Simulation summary

| Crystal | System | Method | Remark | Result |
|---|---|---|---|---|
| complex formation in aqueous solution according to [Cu(H2O)4]⁺ + C2H7NO ⇄ [Cu(C2H7NO)(H2O)2]⁺ + 2 H2O | ligand, in any protonation state: ethanolamine | LC-ωPBE-D3(BJ)/SMD//B3LYP-D4 with no outer waters | the same calculation in ωB97M-V/SMD missed its lab check; the method's mean absolute error on like measurements is 8.8 log units | binding constant expressed as log10 K at 25 °C 8.2 |
| substitution of C3H4N2 for H2O in aqueous [Ru(H2O)6]²⁺ to form [Ru(C3H4N2)(H2O)5]²⁺ | ligand, in any protonation state: imidazole | PBE0-D3(BJ)/SMD//B3LYP-D4 with 12 explicit outer waters | the same calculation in ωB97M-V/SMD missed its lab check; the method's mean absolute error on like measurements is 2.2 log units; a structure keeps a stray imaginary mode | binding constant expressed as log10 K at 25 °C 10.9 |
| reaction of [Hg(H2O)6]²⁺ with SO4²⁻ in water to give [Hg(SO4)(H2O)5] and H2O | ligand, in any protonation state: sulfate | LC-ωPBE-D3(BJ)/SMD//B3LYP-D4 with no outer waters | the same calculation in ωB97M-V/SMD missed its lab check; the method's mean absolute error on like measurements is 8.8 log units | binding constant expressed as log10 K at 25 °C 10.2 |
| NH3 binding to [Ti(H2O)6]³⁺ in water (giving [Ti(NH3)(H2O)5]³⁺ + H2O) | - | ωB97M-V/C-PCM//B3LYP-D4 with no outer waters | the same calculation in ωB97M-V/SMD missed its lab check | binding constant expressed as log10 K at 25 °C 5.4 |
| displacement of 2 H2O from aqueous [Bi(H2O)8]³⁺ by one C2H7NO to form [Bi(C2H8NO)(OH)(H2O)5]³⁺ | ligand, in any protonation state: ethanolamine | PBE0-D3(BJ)/SMD//B3LYP-D4 with 12 explicit outer waters | the same calculation in ωB97M-V/SMD missed its lab check; the method's mean absolute error on like measurements is 2.2 log units | binding constant expressed as log10 K at 25 °C 6.7 |
| anation of [TiF3(H2O)3]⁺ by F⁻ to yield [TiF4(H2O)2] and H2O in aqueous medium | - | ωB97M-V/SMD//B3LYP-D4 with 12 explicit outer waters | this method missed its lab check; the method's mean absolute error on like measurements is 1.8 log units | binding constant expressed as log10 K at 25 °C 7.2; ΔG° of reaction at 25 °C -41.2 kJ/mol |
| the aqueous equilibrium [HfCl4(H2O)2] + Cl⁻ ⇌ [HfCl5(H2O)]⁻ + H2O | - | PBE0-D3(BJ)/SMD//B3LYP-D4 with 12 explicit outer waters | the same calculation in ωB97M-V/SMD missed its lab check; the method's mean absolute error on like measurements is 2.2 log units | binding constant expressed as log10 K at 25 °C -3.7 |
| substitution of HO2⁻ for H2O in aqueous [Cr(H2O)6]³⁺ to form [Cr(HO2)(H2O)5]²⁺ | ligand, in any protonation state: peroxide | ωB97M-V/SMD//B3LYP-D4 with 12 explicit outer waters | this method missed its lab check; the method's mean absolute error on like measurements is 1.8 log units | binding constant expressed as log10 K at 25 °C 8.4; ΔG° of reaction at 25 °C -47.8 kJ/mol |